Calculations on ordered Ga0.25Al0.75Sb (Pmm2, orthorhombic) with r2SCAN+D4 yield a formation energy from the elements of -0.23 eV atom⁻¹.
Calculations on ZnPd3 (Pm-3m, cubic) ((001) plane strained biaxially by -1.5%) with LDA (VWN) yield a calculated band-gap energy of 0.00 eV.